Task: estimate the r2SCAN+U result for double perovskite barium manganese tungstate.
Answer: calculated E_P at the smallest direct gap 0.00 eV, calculated absorption onset relative to the band gap 0.20 eV, birefringence Δn at 589 nm 0.001 and real refractive index (589 nm) 2.32

Q: What does r2SCAN+rVV10 give for sulvanite Cu3NbSe4 in P-43m?
A: The ρ is 5.63 g/cc, the energy relative to the most stable decomposition products is -72 meV atom⁻¹ and the cohesive energy E_c is 4.32 eV/atom.

Task: estimate the G0W0 with the Bethe-Salpeter equation (from r2SCAN) result for AcAlO3 in Pm-3m.
Answer: calculated E_g^opt (G0W0+BSE) 5.96 eV, lowest direct excitonic transition energy from G₀W₀ and the Bethe–Salpeter equation 5.96 eV and calculated exciton binding energy included in the optical gap 0.29 eV

Q: What does HSEsol give for Nb4AgKP2S20 in P1?
A: The ε_∞ is 5.18, the lowest zone-center optical phonon frequency is 27 cm-1 and the highest zone-centre phonon wavenumber with the longitudinal-optical (LO) correction is 641 cm-1.

Task: estimate the DFT-r2SCAN result for AlZnBS4 in I-4.
Answer: average volume per atom 18.7 Å^3/atom

Task: estimate the r2SCANh result for W2CaO6 in Cmcm (without spin polarization).
Answer: average volume per atom 13.2 Å^3/atom

Q: What does DFT-r2SCAN give for the (01-12) surface plane of Ti2ZrN2 in P-3m1?
A: The E_vac − E_F is 2.97 eV.

Task: estimate the derived from AMSET without the carriers' screening of phonons (r2SCAN's bands fitted to HSE06's, with spin-orbit coupling), and from the phonons' Boltzmann equation (r2SCAN+rVV10) result for Cd2TeS in P3m1.
Answer: peak p-type ZT at 900 K with the lattice thermal conductivity scaled from 300 K 0.54

Q: What does DFT-r2SCAN give for Mg2TaAlB8 in P6/mmm?
A: The average volume per atom is 9.1 Å^3/atom.

Q: What does r2SCAN, for the best-conducting or the mean polarisation give for Zr6P2N in P-62m (remark: above a zero of ε1 at 0.96 eV that is too damped to count)?
A: The lowest plasmon energy (best-conducting or mean polarization) is 18.78 eV.

Task: estimate the DFT-r2SCAN result for Al10Ru2Pr in Cmcm.
Answer: second-largest principal plasma energy ħω_p as a fraction of the largest 0.98, planar-surface α_s 43 %, luminous transmittance in daylight (10 nm film) 14 %, plasmonic FOM (−Re ε/Im ε) at 532 nm 0.00, reflectance at 532 nm 57 % and polarization contrast in reflectance at 532 nm 5 points

Task: estimate the r2SCANh result for scheelite-type strontium molybdate.
Answer: calculated band gap E_g 5.09 eV

Q: What does DFT-r2SCAN give for GaEr2Te in Cmcm (remark: without scattering by electrons; metallic, and in good metals electrons carry most of the heat; the lattice part leaves out scattering by electrons, so may be too high)?
A: The lattice thermal conductivity along the a axis at room temperature from the Boltzmann transport equation with r2SCAN is 6.94 W/m-K, the r2SCAN lattice thermal conductivity κ_L in the b direction at room temperature from the phonon Boltzmann equation is 2.90 W/m-K, the lattice thermal conductivity along [001] at room temperature obtained by solving the BTE with r2SCAN force constants is 6.89 W/m-K, the Tr(κ_L)/3 of the isotopically pure material at room temperature (BTE, r2SCAN functional) is 5.65 W/m-K and the lattice thermal conductivity along the most conductive direction at room temperature (BTE, r2SCAN) is 6.94 W/m-K.

Q: What does DFT-HSE06 give for RuSbS in P2_1/c?
A: The calculated direct band gap is 1.74 eV.

Task: estimate the DD-r2SCANH with spin-orbit coupling result for cadmium selenide in P6_3mc.
Answer: calculated band gap E_g 1.73 eV
When CdSe (phase not stated) is measured, the band gap is 1.8 eV (bulk value).

Q: What does r2SCAN+rVV10 give for RhNbP in Pnma?
A: The total magnetic moment per atom is 0.00 μ_B/atom.

Q: What does DFT-HSE06 give for BiAuBa2 in Fm-3m?
A: The calculated band gap E_g is 0.75 eV.

Q: What does DFT-r2SCAN give for RbAlSiO4 in Pna21?
A: The bulk modulus is 49 GPa.

Task: estimate the DFT-HSE06 result for GaF3 in R-3c.
Answer: calculated direct band gap 7.81 eV
Experimentally, it has a band gap of 9.8 eV.

Task: estimate the a calculation of effective masses (r2SCAN on HSE06+D3's structure, without spin-orbit coupling) result for InScTe3 in Cmc2_1 (remark: or more).
Answer: effective electron mass m_n* in the direction of largest mass 50 m0

Q: What does r2SCAN+rVV10 give for BaPo in Fm-3m?
A: The average volume per atom is 45.6 Å^3/atom.

Q: What does DFT-r2SCAN give for Hf2SnC MAX phase in P63/mmc?
A: The Drude plasma frequency calculated with r2SCAN is 5.29 eV, the electrical resistivity of a square nanowire 8 nm wide at room temperature (r2SCAN) is 24.3 μΩ-cm, the Ziman resistivity ρ_e-ph at T = 77 K (r²SCAN) is 2.51 μΩ-cm, the Drude relaxation time at room temperature (r2SCAN) is 11.3 fs, the r2SCAN phonon-limited TCR at room temperature is 0.380 % per K and the ratio of the largest to the smallest principal resistivity calculated with r2SCAN is 2.09.

Q: What does r2SCAN, of the electrons alone, at long wavelengths give for MoNa3N3 in Cc?
A: The birefringence δ is 0.300 and the index of refraction is 2.144.

Task: estimate the HSE06+D3 result for kesterite-type CZGS.
Answer: average volume per atom 18.1 Å^3/atom